First-principles data

DFT-r2SCAN run on Ti6Sn2As (P-62m) finished: resistivity ρ at 300 K = 57 μΩ cm
PBEsol + SOC run on half-Heusler LiInSn finished: resistivity ρ at 300 K = 20 μΩ cm
DFT-r2SCAN run on epsilon-Cu3Sn (Pmmn) finished: resistivity ρ at 300 K = 6 μΩ cm [experiment: Cu3Sn (phase not stated): resistivity 8.9 μΩ cm]
DFT-r2SCAN run on PaO2 (Fm-3m) finished: resistivity ρ at 300 K = 37 μΩ cm
DFT-r2SCAN run on ZrNbC2 (R-3m) finished: resistivity ρ at 300 K = 23 μΩ cm [experiment: Zr0.5Nb0.5C (alloy, Fm-3m): resistivity 68 μΩ cm (before irradiation)]
PBEsol + SOC run on YPtIn (P-62m) finished: resistivity ρ at 300 K = 49 μΩ cm
DFT-r2SCAN run on YNiAl4Ge2 (R-3m) finished: resistivity ρ at 300 K = 15 μΩ cm
DFT-r2SCAN run on Ti6CN5 (C2/m) finished: resistivity ρ at 300 K = 20 μΩ cm
DFT-r2SCAN run on Ti4CN (P2_1/c) finished: resistivity ρ at 300 K = 30 μΩ cm
DFT-PBEsol run on Fe5Si (P-3m1) finished: resistivity ρ at 300 K = 21 μΩ cm
DFT-PBEsol run on half-Heusler MnPtSn (F-43m) finished: resistivity ρ at 300 K = 10 μΩ cm
DFT-r2SCAN run on delta′-Ti2N finished: resistivity ρ at 300 K = 38 μΩ cm